Simulation summary

[r2SCAN meta-GGA] AlBO3 (space group C2/c, #15): density = 3.81 g/cm3, E_coh = 6.57 eV atom⁻¹
[r2SCAN meta-GGA] Tl2GaGe2Si2BO12 (space group I-4, #82): density = 5.07 g/cm3, decomposition energy ΔEd (compound minus competing phases) = 21 meV/atom, E_coh = 5.38 eV atom⁻¹
[r2SCAN meta-GGA] Ga4BiSb3 (space group R3m, #160): density = 5.98 g/cm3, decomposition energy ΔEd (compound minus competing phases) = 5 meV/atom, E_coh = 2.84 eV atom⁻¹, density of states at the Fermi level = 0.00 per eV per atom
[r2SCAN meta-GGA] ScPb3 (space group Pm-3m, #221): density = 10.12 g/cm3, decomposition energy ΔEd (compound minus competing phases) = 97 meV/atom, E_coh = 3.28 eV atom⁻¹, density of states at the Fermi level = 0.71 per eV per atom
[r2SCAN+U] NiRu(BO3)2 (space group R-3, #148): density = 5.10 g/cm3, decomposition energy ΔEd (compound minus competing phases) = 33 meV/atom
[r2SCAN meta-GGA] CaCu4N2 (space group P4_2/mnm, #136): density = 6.51 g/cm3, decomposition energy ΔEd (compound minus competing phases) = 395 meV/atom, E_coh = 3.78 eV atom⁻¹, density of states at the Fermi level = 0.38 per eV per atom
[r2SCAN meta-GGA] RaB6 (space group Pm-3m, #221): density = 5.99 g/cm3, decomposition energy ΔEd (compound minus competing phases) = -407 meV/atom, E_coh = 5.92 eV atom⁻¹
[rev-vdW-DF2] OF (space group C2, #5): density = 1.87 g/cm3, decomposition energy ΔEd (compound minus competing phases) = -68 meV/atom; vs measured: OF (solid): density = 1.912 g/cm³ (108 K)
[r2SCAN meta-GGA] Cs3KRe2N6 (space group Cm, #8): density = 5.37 g/cm3, decomposition energy ΔEd (compound minus competing phases) = 13 meV/atom, E_coh = 4.37 eV atom⁻¹
[r2SCAN+U] La2CuScO6 (space group P2_1/c, #14): density = 6.41 g/cm3, decomposition energy ΔEd (compound minus competing phases) = 48 meV/atom
[r2SCAN meta-GGA] V5ReSi2 (space group P-4m2): density = 8.02 g/cm3, decomposition energy ΔEd (compound minus competing phases) = -40 meV/atom, E_coh = 5.62 eV atom⁻¹, density of states at the Fermi level = 0.42 per eV per atom
[r2SCAN meta-GGA] La3CuNi2O9 (space group P-3c1, #165): density = 7.28 g/cm3, decomposition energy ΔEd (compound minus competing phases) = -4 meV/atom, E_coh = 5.79 eV atom⁻¹, density of states at the Fermi level = 0.10 per eV per atom
[r2SCAN+D4] NbSI3 (space group Pna2_1, #33): density = 4.20 g/cm3, decomposition energy ΔEd (compound minus competing phases) = 122 meV/atom
[r2SCAN meta-GGA] NpNbO6 (space group P-1), no spin: density = 5.69 g/cm3, E_coh = 6.15 eV atom⁻¹
[r2SCAN+rVV10] Be5ZnAs2Se3 (space group I-4m2): density = 4.49 g/cm3, decomposition energy ΔEd (compound minus competing phases) = 62 meV/atom, E_coh = 3.75 eV atom⁻¹
[r2SCAN meta-GGA] YCl3 (space group R-3c, #167): density = 2.85 g/cm3, decomposition energy ΔEd (compound minus competing phases) = 13 meV/atom, E_coh = 4.60 eV atom⁻¹; vs measured: YCl3 (C2/m): density = 2.67 g/cm³, cohesive energy = 4.64 eV per atom (heats of formation)
[r2SCAN+U] NaAgCo2O4 (space group P-3m1, #164): density = 6.42 g/cm3, decomposition energy ΔEd (compound minus competing phases) = 0 meV/atom
[r2SCAN meta-GGA] NbMo2Al (space group P42/mmc): density = 8.17 g/cm3, decomposition energy ΔEd (compound minus competing phases) = 21 meV/atom, E_coh = 5.58 eV atom⁻¹, density of states at the Fermi level = 0.53 per eV per atom
[r2SCAN+U] Na4NiO3 (space group P21/c): density = 2.95 g/cm3, decomposition energy ΔEd (compound minus competing phases) = 93 meV/atom
[r2SCAN+rVV10] Ge2SiAs (space group R-3m): density = 4.62 g/cm3, decomposition energy ΔEd (compound minus competing phases) = 57 meV/atom, E_coh = 4.00 eV atom⁻¹, density of states at the Fermi level = 0.01 per eV per atom
[r2SCAN meta-GGA] TaV4C5 (space group I4/m): density = 7.83 g/cm3, decomposition energy ΔEd (compound minus competing phases) = 88 meV/atom, E_coh = 7.01 eV atom⁻¹, density of states at the Fermi level = 0.54 per eV per atom
[DFT-LDA] AcSn3 (space group Pm-3m, #221): density = 8.74 g/cm3, decomposition energy ΔEd (compound minus competing phases) = -24 meV/atom, density of states at the Fermi level = 0.68 per eV per atom
[r2SCAN meta-GGA] Ca6Mg(CO3)7 (space group R-3, #148): density = 2.77 g/cm3, decomposition energy ΔEd (compound minus competing phases) = 5 meV/atom, E_coh = 6.03 eV atom⁻¹
[r2SCAN meta-GGA] Na3Cu9Hf4Ti2O18 (space group C2, #5): density = 6.20 g/cm3, decomposition energy ΔEd (compound minus competing phases) = 45 meV/atom, E_coh = 5.68 eV atom⁻¹